Relaxed structures from a DFT study of Mg at the coincidence interface of Cu(111) with N-terminated wurtzite AlN(000-1)

They can include metastable forms and reference structures, such as a clean host or a free molecule. Learned potentials proposed many of the starting structures, and made any amorphous part.

A periodic cell (Al36Cu87MgN36), relaxed in r2SCAN with the first 31 atoms held:
160
Lattice="8.849 2.1896 0 -6.3207 6.5687 0 0 0 24.7168" pbc="T T T"
N 1.268 1.197 20.802
N 4.221 1.946 20.802
N 7.165 2.668 20.793
N -0.849 3.388 20.788
N 2.096 4.128 20.802
N 5.052 4.867 20.788
N -2.939 5.585 20.788
N -0.002 6.317 20.793
N 2.95 7.044 20.793
Al 0.83 2.898 21.421
Al 3.788 3.657 21.421
Al -4.21 4.382 21.43
Al 6.73 4.368 21.43
Al -1.256 5.09 21.43
Al 1.677 5.837 21.444
Al -3.354 7.285 21.421
Al -0.411 8.023 21.444
Al 2.526 8.738 21.444
Cu -1.247 3.169 23.728
Cu 5.062 5.321 23.728
Cu -2.551 5.35 23.728
Cu -0.003 0.985 23.821
Cu 6.315 3.136 23.768
Cu 0.018 5.347 23.768
Cu 2.548 5.335 23.821
Cu -5.069 5.356 23.768
Cu -1.281 7.52 23.821
Cu 1.264 7.533 23.75
Cu 2.514 0.971 23.884
Cu 3.793 3.137 23.884
Cu 1.278 3.162 23.884
Cu -3.8 4.604 1.125
Cu -1.268 4.618 1.126
Cu 6.327 4.609 1.126
Cu -0.009 2.428 1.175
Cu 2.527 2.42 1.214
Cu 5.07 2.413 1.187
Cu 7.583 2.414 1.167
Cu 1.263 4.626 1.187
Cu 3.801 4.614 1.175
Cu -5.073 6.791 1.186
Cu -2.532 6.789 1.175
Cu 0.004 6.802 1.167
Cu 2.521 6.803 1.167
Cu -1.274 1.69 3.221
Cu 1.254 1.686 3.233
Cu 3.793 1.685 3.234
Cu 6.321 1.688 3.237
Cu -2.533 3.878 3.204
Cu -0.015 3.882 3.225
Cu 2.523 3.884 3.234
Cu 5.059 3.884 3.225
Cu -3.795 6.058 3.225
Cu -1.268 6.064 3.221
Cu 1.257 6.07 3.236
Cu 3.791 6.07 3.221
Cu 2.522 8.253 3.236
Cu -0.006 0.959 5.288
Cu 2.521 0.955 5.281
Cu 1.255 3.149 5.282
Cu 3.789 3.15 5.281
Cu -1.273 3.154 5.299
Cu 6.324 3.155 5.295
Cu -5.062 5.327 5.294
Cu -2.538 5.333 5.299
Cu -0.016 5.342 5.296
Cu 2.522 5.337 5.289
Cu 5.056 5.338 5.298
Cu -1.271 7.527 5.289
Cu 1.258 7.528 5.3
Cu -0.001 2.419 7.347
Cu 2.52 2.413 7.329
Cu 5.061 2.427 7.334
Cu 1.238 4.606 7.333
Cu 3.785 4.593 7.347
Cu -5.059 6.774 7.332
Cu -2.545 6.796 7.348
Cu 7.598 2.417 7.359
Cu -3.795 4.575 7.382
Cu -1.3 4.611 7.385
Cu 6.333 4.621 7.382
Cu -0.022 6.81 7.361
Cu 2.51 6.772 7.359
Cu 1.281 1.646 9.401
Cu -1.21 1.715 9.422
Cu 3.804 1.721 9.401
Cu 6.354 1.758 9.421
Cu -0.069 3.879 9.394
Cu 2.478 3.869 9.402
Cu 5.088 3.92 9.391
Cu -3.777 6.005 9.391
Cu 3.784 5.991 9.422
Cu -1.332 6.099 9.426
Cu 1.17 6.058 9.421
Cu 2.566 8.177 9.42
Cu 0.086 0.775 11.426
Cu 2.677 0.868 11.39
Cu 1.107 3.053 11.39
Cu 3.785 3.322 11.391
Cu 6.383 3.378 11.41
Cu -4.892 5.155 11.407
Cu -0.241 5.276 11.408
Cu 2.325 5.344 11.425
Cu -1.163 7.69 11.427
Cu 1.257 7.521 11.474
Mg -2.53 3.876 11.595
N -4.172 4.39 13.162
N 6.698 4.394 13.161
N -1.267 5.047 13.163
N 8.836 2.189 13.281
N 0.848 2.899 13.32
N 3.779 3.636 13.319
N 1.7 5.832 13.279
N -3.368 7.296 13.319
N -0.427 8.002 13.279
Al -0.833 3.361 13.839
Al 5.02 4.86 13.839
Al -2.929 5.61 13.839
Al 1.274 1.206 13.884
Al 4.205 1.943 13.884
Al 7.144 2.684 13.853
Al 2.101 4.114 13.884
Al -0.009 6.288 13.853
Al 2.974 7.05 13.853
N -0.853 3.385 15.748
N 5.052 4.867 15.747
N -2.938 5.581 15.747
N 1.264 1.201 15.787
N 4.216 1.937 15.787
N 7.154 2.672 15.754
N 2.102 4.127 15.787
N -0.003 6.304 15.754
N 2.958 7.048 15.754
Al 0.837 2.906 16.375
Al 3.792 3.643 16.375
Al -4.208 4.376 16.371
Al 6.731 4.37 16.371
Al -1.262 5.088 16.371
Al 1.688 5.831 16.371
Al -3.368 7.285 16.375
Al -0.422 8.013 16.371
Al 2.523 8.75 16.371
N 0.839 2.907 18.282
N 3.792 3.643 18.282
N 6.736 4.368 18.271
N -1.261 5.094 18.271
N 1.686 5.833 18.274
N 4.637 6.564 18.271
N -3.368 7.286 18.282
N -0.419 8.015 18.274
N 2.523 8.747 18.274
Al 1.263 1.202 18.889
Al 4.217 1.938 18.889
Al 7.161 2.665 18.888
Al -0.847 3.391 18.885
Al 2.103 4.128 18.889
Al 5.054 4.862 18.885
Al -2.944 5.585 18.885
Al 0.001 6.314 18.888
Al 2.95 7.048 18.888

A slab (Al36Cu88MgN36, net moment 3.9 μB), relaxed in r2SCAN with the first 31 atoms held:
161
Lattice="8.849 2.1896 0 -6.3207 6.5687 0 0 0 35.87" pbc="T T F"
N 1.267 1.196 14.029
N 4.219 1.945 14.029
N 7.164 2.667 14.021
N -0.851 3.387 14.015
N 2.095 4.127 14.029
N 5.051 4.865 14.015
N -2.94 5.584 14.015
N -0.003 6.316 14.021
N 2.949 7.043 14.021
Al 0.829 2.896 14.648
Al 3.787 3.656 14.648
Al -3.355 7.284 14.648
Al -4.211 4.38 14.658
Al 6.729 4.367 14.658
Al -1.257 5.089 14.658
Al 1.676 5.836 14.672
Al -0.412 8.021 14.672
Al 2.525 8.737 14.672
Cu -0.004 0.984 17.049
Cu 6.314 3.134 16.995
Cu -1.249 3.168 16.955
Cu -2.552 5.348 16.955
Cu 0.017 5.346 16.995
Cu 2.546 5.334 17.049
Cu 5.061 5.319 16.955
Cu -5.071 5.355 16.995
Cu -1.282 7.519 17.049
Cu 1.263 7.531 16.978
Cu 2.513 0.97 17.111
Cu 3.792 3.136 17.111
Cu 1.276 3.161 17.111
Mg -4.639 6.088 5.252
N -4.231 4.437 6.441
N -6.237 6.519 6.453
N -3.428 7.214 6.454
N -0.417 7.996 6.5
N 0.847 2.887 6.552
N 3.794 3.624 6.686
N 6.746 4.354 6.686
N -1.266 5.081 6.766
N 1.694 5.813 6.765
Al 4.214 1.834 6.941
Al 7.209 2.574 6.94
Al 5.034 4.941 7.015
Al 1.254 1.246 7.117
Al -0.765 3.358 7.095
Al 2.054 4.055 7.097
Al -0.015 6.372 7.088
Al -2.97 5.585 7.17
Al 2.966 7.054 7.17
N 1.265 1.2 9.04
N 4.195 1.93 8.955
N 7.181 2.667 8.953
N -0.849 3.396 9.033
N 2.11 4.13 9.035
N 5.051 4.869 8.968
N 0.001 6.309 9.03
N -2.955 5.583 9.06
N 2.954 7.045 9.059
Al 5.894 1.467 9.529
Al 2.95 0.733 9.605
Al 8.841 2.19 9.603
Al 0.843 2.905 9.595
Al 3.8 3.628 9.563
Al 6.737 4.354 9.559
Al -1.26 5.096 9.611
Al 1.682 5.825 9.614
Al 4.636 6.551 9.626
N 0.841 2.908 11.521
N 3.794 3.639 11.5
N 6.733 4.364 11.493
N -1.262 5.097 11.523
N 1.685 5.829 11.527
N 4.636 6.556 11.527
N -3.368 7.292 11.525
N -0.424 8.023 11.484
N 2.523 8.75 11.521
Al 1.263 1.204 12.104
Al 4.221 1.94 12.098
Al 7.155 2.665 12.093
Al -0.85 3.388 12.09
Al 2.107 4.125 12.1
Al 5.056 4.852 12.097
Al -2.945 5.586 12.099
Al -0.002 6.323 12.094
Al 2.946 7.047 12.105
Cu -0.009 2.426 19.12
Cu 5.068 2.409 19.133
Cu 7.581 2.412 19.109
Cu -3.803 4.605 19.063
Cu -1.267 4.618 19.063
Cu 1.264 4.627 19.133
Cu 3.799 4.612 19.121
Cu 6.326 4.604 19.063
Cu -5.075 6.793 19.132
Cu -2.533 6.79 19.121
Cu 0.005 6.802 19.11
Cu 2.52 6.804 19.11
Cu 2.526 2.42 19.165
Cu -2.535 3.874 21.125
Cu -1.278 1.681 21.159
Cu 1.25 1.683 21.188
Cu 3.792 1.68 21.189
Cu 6.319 1.68 21.183
Cu -0.012 3.879 21.164
Cu 2.523 3.882 21.189
Cu 5.056 3.876 21.165
Cu -3.8 6.058 21.164
Cu -1.264 6.059 21.16
Cu 1.259 6.071 21.183
Cu 3.787 6.072 21.16
Cu 2.516 8.252 21.182
Cu -0.017 0.952 23.242
Cu 2.514 0.951 23.24
Cu -1.278 3.143 23.21
Cu 3.789 3.141 23.239
Cu 6.312 3.138 23.24
Cu 1.255 3.15 23.239
Cu -5.071 5.336 23.242
Cu -2.535 5.33 23.211
Cu -0.005 5.337 23.242
Cu 2.522 5.342 23.242
Cu 5.049 5.338 23.211
Cu -1.267 7.516 23.242
Cu 1.255 7.523 23.258
Cu -0.013 2.412 25.276
Cu 2.516 2.409 25.297
Cu 5.053 2.401 25.312
Cu 7.575 2.397 25.326
Cu -3.801 4.602 25.273
Cu -1.275 4.594 25.272
Cu 1.254 4.611 25.313
Cu 3.784 4.599 25.277
Cu 6.305 4.6 25.271
Cu -5.079 6.784 25.314
Cu -2.542 6.784 25.28
Cu -0.004 6.796 25.33
Cu 2.505 6.793 25.329
Cu -1.299 1.676 27.309
Cu 1.234 1.681 27.338
Cu 3.786 1.656 27.339
Cu -2.539 3.863 27.328
Cu -0.015 3.853 27.346
Cu 2.532 3.88 27.338
Cu 5.037 3.875 27.346
Cu -1.266 6.032 27.315
Cu 3.793 6.074 27.311
Cu -3.792 6.055 27.353
Cu 6.302 1.707 27.454
Cu 1.227 6.033 27.459
Cu 2.547 8.235 27.457
Cu 2.438 0.939 29.336
Cu -0.145 1.123 29.327
Cu 3.834 3.079 29.335
Cu 1.279 3.217 29.335
Cu -3.826 4.575 29.308
Cu -1.266 4.61 29.308
Cu 6.329 4.567 29.308
Cu 2.729 5.359 29.328
Cu -1.356 7.316 29.328
Cu 1.25 7.52 29.381

A slab (Al36Cu87MgN36, net moment 3.9 μB), relaxed in r2SCAN with the first 31 atoms held:
160
Lattice="8.849 2.1896 0 -6.3207 6.5687 0 0 0 35.87" pbc="T T F"
N 1.267 1.196 14.029
N 4.219 1.945 14.029
N 7.164 2.667 14.021
N -0.851 3.387 14.015
N 2.095 4.127 14.029
N 5.051 4.865 14.015
N -2.94 5.584 14.015
N -0.003 6.316 14.021
N 2.949 7.043 14.021
Al 0.829 2.896 14.648
Al 3.787 3.656 14.648
Al -3.355 7.284 14.648
Al -4.211 4.38 14.658
Al 6.729 4.367 14.658
Al -1.257 5.089 14.658
Al 1.676 5.836 14.672
Al -0.412 8.021 14.672
Al 2.525 8.737 14.672
Cu -0.004 0.984 17.049
Cu 6.314 3.134 16.995
Cu -1.249 3.168 16.955
Cu -2.552 5.348 16.955
Cu 0.017 5.346 16.995
Cu 2.546 5.334 17.049
Cu 5.061 5.319 16.955
Cu -5.071 5.355 16.995
Cu -1.282 7.519 17.049
Cu 1.263 7.531 16.978
Cu 2.513 0.97 17.111
Cu 3.792 3.136 17.111
Cu 1.276 3.161 17.111
Mg 1.277 7.527 5.251
N -0.356 7.999 6.441
N 0.819 2.915 6.501
N 1.647 5.915 6.452
N 2.449 8.695 6.452
N 4.612 6.565 6.553
N 3.776 3.644 6.686
N -3.388 7.292 6.686
N 6.722 4.368 6.766
N -1.28 5.108 6.766
Al 1.16 1.212 6.94
Al 2.015 4.175 6.941
Al 4.296 1.912 7.017
Al -0.789 3.379 7.089
Al 5.019 4.935 7.096
Al -3.023 5.537 7.096
Al 2.987 7.034 7.116
Al 7.161 2.646 7.17
Al 0.008 6.333 7.171
N 1.256 1.188 8.955
N 4.226 1.933 8.97
N -0.85 3.396 9.031
N 2.108 4.144 8.954
N 5.055 4.849 9.033
N -2.946 5.59 9.033
N 2.941 7.047 9.039
N 7.159 2.66 9.059
N 0 6.321 9.059
Al 0.86 2.903 9.53
Al 2.939 0.73 9.563
Al 3.776 3.636 9.563
Al 6.737 4.372 9.611
Al -1.268 5.096 9.611
Al 1.695 5.822 9.604
Al -6.31 6.559 9.604
Al 4.63 6.561 9.59
Al -0.431 8.02 9.629
N 0.847 2.905 11.487
N 3.785 3.636 11.5
N 6.738 4.367 11.523
N -1.263 5.096 11.523
N 1.686 5.825 11.522
N 4.635 6.562 11.513
N -3.371 7.295 11.5
N -0.428 8.019 11.531
N 2.529 8.751 11.521
Al 1.266 1.209 12.098
Al 4.207 1.94 12.107
Al 7.163 2.667 12.105
Al -0.838 3.39 12.088
Al 2.102 4.12 12.098
Al 5.049 4.857 12.09
Al -2.949 5.589 12.09
Al 0.001 6.312 12.105
Al 2.95 7.046 12.1
Cu -0.011 2.427 19.12
Cu 5.068 2.409 19.133
Cu 7.58 2.412 19.11
Cu -3.805 4.605 19.06
Cu -1.267 4.619 19.06
Cu 1.264 4.627 19.134
Cu 3.799 4.611 19.12
Cu 6.325 4.603 19.059
Cu -5.076 6.793 19.133
Cu -2.533 6.789 19.121
Cu 0.005 6.802 19.111
Cu 2.518 6.804 19.11
Cu 2.526 2.42 19.166
Cu -2.536 3.876 21.114
Cu -1.279 1.681 21.159
Cu 1.249 1.684 21.188
Cu 3.792 1.679 21.188
Cu 6.319 1.68 21.186
Cu -0.013 3.882 21.166
Cu 2.523 3.885 21.189
Cu 5.058 3.877 21.165
Cu -3.802 6.058 21.164
Cu -1.263 6.061 21.16
Cu 1.259 6.072 21.186
Cu 3.785 6.074 21.159
Cu 2.515 8.254 21.185
Cu -0.02 0.952 23.248
Cu 2.514 0.952 23.236
Cu -1.283 3.144 23.201
Cu 3.788 3.144 23.235
Cu 6.312 3.138 23.244
Cu 1.253 3.151 23.237
Cu -5.073 5.337 23.245
Cu -2.533 5.328 23.201
Cu -0.004 5.34 23.245
Cu 2.52 5.347 23.248
Cu 5.05 5.343 23.2
Cu -1.265 7.517 23.248
Cu 1.254 7.525 23.266
Cu -0.036 2.413 25.27
Cu 2.515 2.41 25.291
Cu 5.05 2.399 25.31
Cu 7.564 2.39 25.344
Cu -3.792 4.615 25.265
Cu -1.267 4.579 25.266
Cu 1.258 4.611 25.312
Cu 3.795 4.618 25.269
Cu 6.288 4.6 25.264
Cu -5.082 6.788 25.311
Cu -2.533 6.766 25.27
Cu 0.008 6.792 25.347
Cu 2.502 6.805 25.345
Cu -1.389 1.641 27.307
Cu 3.777 1.6 27.302
Cu 1.189 1.716 27.302
Cu -2.54 3.865 27.312
Cu 2.584 3.902 27.301
Cu -1.189 5.975 27.309
Cu 3.806 6.173 27.307
Cu 0.041 3.846 27.359
Cu 5.002 3.832 27.356
Cu -3.813 6.11 27.358
Cu 6.266 1.636 27.515
Cu 1.308 6.04 27.516
Cu 2.501 8.302 27.512
Cu -0.283 1.997 29.323
Cu 6.055 4.626 29.35
Cu -3.645 4.798 29.349
Cu 3.563 5.037 29.322
Cu -2.047 6.753 29.325
Cu 2.05 1.008 29.372
Cu 3.969 2.7 29.372
Cu 1.541 3.514 29.372
Cu -1.177 4.358 29.35

A slab (Al36Cu87MgN36, net moment 5.9 μB), relaxed in r2SCAN with the first 31 atoms held:
160
Lattice="8.849 2.1896 0 -6.3207 6.5687 0 0 0 35.87" pbc="T T F"
N 1.267 1.196 14.029
N 4.219 1.945 14.029
N 7.164 2.667 14.021
N -0.851 3.387 14.015
N 2.095 4.127 14.029
N 5.051 4.865 14.015
N -2.94 5.584 14.015
N -0.003 6.316 14.021
N 2.949 7.043 14.021
Al 0.829 2.896 14.648
Al 3.787 3.656 14.648
Al -3.355 7.284 14.648
Al -4.211 4.38 14.658
Al 6.729 4.367 14.658
Al -1.257 5.089 14.658
Al 1.676 5.836 14.672
Al -0.412 8.021 14.672
Al 2.525 8.737 14.672
Cu -0.004 0.984 17.049
Cu 6.314 3.134 16.995
Cu -1.249 3.168 16.955
Cu -2.552 5.348 16.955
Cu 0.017 5.346 16.995
Cu 2.546 5.334 17.049
Cu 5.061 5.319 16.955
Cu -5.071 5.355 16.995
Cu -1.282 7.519 17.049
Cu 1.263 7.531 16.978
Cu 2.513 0.97 17.111
Cu 3.792 3.136 17.111
Cu 1.276 3.161 17.111
N 0.842 2.909 6.5
N 4.634 6.559 6.5
N -0.423 8.018 6.499
N 3.791 3.639 6.727
N 6.741 4.369 6.727
N -1.265 5.098 6.727
N 1.684 5.828 6.726
N -3.372 7.289 6.727
N 2.527 8.748 6.726
Al 1.244 1.284 7.067
Al 4.29 1.914 7.067
Al 7.105 2.61 7.065
Al -0.767 3.373 7.066
Al 2.047 4.07 7.067
Al 5.036 4.934 7.065
Al -3.009 5.53 7.065
Al -0.021 6.393 7.065
Al 3.025 7.023 7.065
N 1.265 1.201 9.016
N 4.208 1.938 9.016
N 7.166 2.669 9.014
N -0.849 3.396 9.015
N 2.109 4.129 9.016
N 5.055 4.851 9.014
N -2.946 5.59 9.014
N 0 6.31 9.014
N 2.943 7.047 9.014
Al 0.842 2.908 9.584
Al 3.79 3.639 9.595
Al 6.74 4.368 9.591
Al -1.264 5.098 9.591
Al 1.684 5.829 9.594
Al 4.634 6.56 9.579
Al -3.372 7.289 9.595
Al -0.423 8.018 9.582
Al 2.527 8.748 9.594
N 0.842 2.907 11.511
N 3.789 3.64 11.518
N 6.738 4.367 11.511
N -1.262 5.097 11.511
N 1.685 5.829 11.514
N 4.634 6.562 11.504
N -3.37 7.29 11.518
N -0.423 8.017 11.507
N 2.526 8.749 11.514
Al 1.263 1.203 12.103
Al 4.216 1.938 12.103
Al 7.161 2.665 12.099
Al -0.846 3.392 12.093
Al 2.102 4.127 12.103
Al 5.054 4.86 12.093
Al -2.947 5.584 12.093
Al -0.001 6.315 12.099
Al 2.949 7.046 12.099
Cu -0.01 2.421 19.118
Cu 5.068 2.406 19.133
Cu 7.581 2.406 19.107
Cu -3.805 4.603 19.066
Cu -1.268 4.614 19.058
Cu 1.264 4.623 19.134
Cu 3.798 4.61 19.122
Cu 6.325 4.6 19.063
Cu -5.075 6.791 19.134
Cu -2.535 6.787 19.121
Cu 0.004 6.797 19.108
Cu 2.52 6.801 19.112
Cu 2.525 2.42 19.165
Cu -2.534 3.869 21.122
Cu -1.277 1.671 21.154
Cu 1.252 1.679 21.191
Cu 3.788 1.678 21.186
Cu 6.321 1.672 21.179
Cu -0.013 3.869 21.157
Cu 2.522 3.883 21.197
Cu 5.054 3.872 21.164
Cu -3.801 6.055 21.171
Cu -1.265 6.052 21.152
Cu 1.261 6.064 21.182
Cu 3.787 6.069 21.171
Cu 2.518 8.245 21.185
Cu -0.016 0.942 23.243
Cu -1.278 3.123 23.201
Cu 1.252 3.142 23.242
Cu 3.784 3.145 23.243
Cu 6.308 3.129 23.229
Cu -2.533 5.322 23.209
Cu -0.004 5.314 23.219
Cu 5.054 5.333 23.214
Cu -1.275 7.511 23.221
Cu 2.513 0.95 23.253
Cu -5.073 5.332 23.257
Cu 2.521 5.346 23.263
Cu 1.261 7.511 23.257
Cu -0.014 2.385 25.288
Cu 2.516 2.419 25.316
Cu 5.038 2.399 25.29
Cu 7.569 2.378 25.311
Cu -1.261 4.548 25.251
Cu -3.793 4.608 25.275
Cu 1.266 4.607 25.321
Cu 3.801 4.631 25.289
Cu 6.303 4.577 25.274
Cu -0.013 6.738 25.26
Cu -5.094 6.782 25.332
Cu -2.532 6.775 25.277
Cu 2.485 6.801 25.398
Cu -1.341 1.624 27.324
Cu 3.792 1.628 27.342
Cu -2.523 3.834 27.319
Cu 0.081 3.796 27.337
Cu 2.622 3.958 27.321
Cu -1.253 5.907 27.27
Cu -3.819 6.106 27.324
Cu -0.051 8.091 27.266
Cu 1.272 1.706 27.37
Cu 5.055 3.848 27.375
Cu 3.811 6.2 27.35
Cu 2.495 8.333 27.611
Mg 1.224 6.06 28.492
Cu 6.777 2.369 29.34
Cu -3.381 4.931 29.342
Cu -1.446 6.96 29.34
Cu 2.427 0.969 29.363
Cu -0.181 1.871 29.372
Cu 1.692 3.4 29.394
Cu -0.967 4.382 29.366
Cu 6.188 4.71 29.427
Cu 3.732 5.045 29.364
Cu 4.258 2.741 29.463

A slab (Al36Cu87MgN36, net moment 5.9 μB), relaxed in r2SCAN with the first 31 atoms held:
160
Lattice="8.849 2.1896 0 -6.3207 6.5687 0 0 0 35.87" pbc="T T F"
N 1.267 1.196 14.029
N 4.219 1.945 14.029
N 7.164 2.667 14.021
N -0.851 3.387 14.015
N 2.095 4.127 14.029
N 5.051 4.865 14.015
N -2.94 5.584 14.015
N -0.003 6.316 14.021
N 2.949 7.043 14.021
Al 0.829 2.896 14.648
Al 3.787 3.656 14.648
Al -3.355 7.284 14.648
Al -4.211 4.38 14.658
Al 6.729 4.367 14.658
Al -1.257 5.089 14.658
Al 1.676 5.836 14.672
Al -0.412 8.021 14.672
Al 2.525 8.737 14.672
Cu -0.004 0.984 17.049
Cu 6.314 3.134 16.995
Cu -1.249 3.168 16.955
Cu -2.552 5.348 16.955
Cu 0.017 5.346 16.995
Cu 2.546 5.334 17.049
Cu 5.061 5.319 16.955
Cu -5.071 5.355 16.995
Cu -1.282 7.519 17.049
Cu 1.263 7.531 16.978
Cu 2.513 0.97 17.111
Cu 3.792 3.136 17.111
Cu 1.276 3.161 17.111
N 0.842 2.909 6.502
N 4.634 6.559 6.502
N -0.423 8.018 6.501
N 3.791 3.639 6.729
N 6.741 4.369 6.729
N -1.265 5.098 6.728
N 1.684 5.828 6.728
N -3.372 7.289 6.729
N 2.527 8.748 6.728
Al 1.244 1.284 7.069
Al 4.29 1.914 7.068
Al 7.104 2.61 7.066
Al -0.767 3.373 7.067
Al 2.048 4.07 7.069
Al 5.036 4.933 7.067
Al -3.008 5.53 7.067
Al -0.02 6.393 7.066
Al 3.025 7.023 7.066
N 1.265 1.201 9.017
N 4.208 1.938 9.017
N 7.166 2.669 9.015
N -0.848 3.396 9.016
N 2.109 4.129 9.017
N 5.055 4.851 9.016
N -2.946 5.59 9.016
N 0.001 6.31 9.015
N 2.943 7.047 9.015
Al 0.842 2.908 9.585
Al 3.79 3.639 9.596
Al 6.74 4.368 9.592
Al -1.264 5.098 9.592
Al 1.685 5.829 9.594
Al 4.634 6.56 9.58
Al -3.372 7.289 9.596
Al -0.423 8.018 9.583
Al 2.527 8.748 9.594
N 0.842 2.907 11.512
N 3.789 3.64 11.519
N 6.738 4.367 11.511
N -1.262 5.097 11.512
N 1.685 5.829 11.515
N 4.634 6.562 11.505
N -3.37 7.29 11.519
N -0.423 8.017 11.508
N 2.526 8.749 11.515
Al 1.263 1.203 12.104
Al 4.216 1.938 12.104
Al 7.161 2.665 12.099
Al -0.847 3.392 12.094
Al 2.102 4.127 12.104
Al 5.054 4.86 12.094
Al -2.947 5.584 12.094
Al 0 6.315 12.099
Al 2.949 7.046 12.099
Cu -0.01 2.424 19.119
Cu 5.067 2.409 19.134
Cu 7.581 2.41 19.108
Cu -3.804 4.605 19.065
Cu -1.268 4.617 19.06
Cu 1.262 4.626 19.132
Cu 3.798 4.613 19.122
Cu 6.325 4.603 19.062
Cu -5.075 6.793 19.133
Cu -2.534 6.79 19.121
Cu 0.003 6.801 19.107
Cu 2.52 6.804 19.111
Cu 2.525 2.422 19.165
Cu -2.536 3.874 21.123
Cu -1.278 1.679 21.157
Cu 1.253 1.684 21.191
Cu 3.79 1.681 21.187
Cu 6.32 1.68 21.181
Cu -0.015 3.874 21.159
Cu 2.521 3.888 21.193
Cu 5.055 3.879 21.164
Cu -3.801 6.059 21.169
Cu -1.265 6.059 21.155
Cu 1.259 6.071 21.178
Cu 3.786 6.074 21.169
Cu 2.518 8.252 21.183
Cu -0.014 0.952 23.242
Cu 2.517 0.952 23.249
Cu -1.282 3.134 23.209
Cu 1.251 3.15 23.242
Cu 6.309 3.142 23.233
Cu 3.782 3.151 23.235
Cu -2.533 5.329 23.208
Cu -0.004 5.322 23.222
Cu 5.05 5.341 23.216
Cu -1.27 7.517 23.23
Cu -5.074 5.338 23.256
Cu 2.516 5.351 23.257
Cu 1.26 7.52 23.253
Cu -0.029 2.406 25.286
Cu 2.513 2.417 25.3
Cu 5.038 2.411 25.286
Cu 7.575 2.396 25.3
Cu -3.791 4.622 25.275
Cu -1.268 4.57 25.262
Cu 1.262 4.609 25.331
Cu 3.794 4.627 25.283
Cu 6.293 4.596 25.287
Cu 0.001 6.746 25.268
Cu -5.086 6.79 25.328
Cu -2.525 6.777 25.281
Cu 2.493 6.807 25.382
Cu -1.374 1.611 27.332
Cu 3.779 1.635 27.325
Cu 6.287 1.557 27.264
Cu 1.205 1.723 27.332
Cu -2.527 3.868 27.333
Cu 2.604 3.913 27.324
Cu -1.204 5.963 27.303
Cu 3.829 6.183 27.326
Cu 0.039 3.835 27.36
Cu 5.029 3.838 27.383
Cu -3.807 6.133 27.351
Cu 1.31 6.025 27.628
Cu 2.496 8.293 27.588
Cu 2.123 1.04 29.389
Cu -0.287 2.022 29.372
Cu 4.003 2.763 29.441
Cu 1.537 3.564 29.382
Cu -1.117 4.437 29.366
Cu 6.063 4.73 29.422
Cu -3.58 4.905 29.361
Cu 3.569 5.102 29.354
Cu -1.895 6.879 29.355
Mg 6.714 2.164 29.631
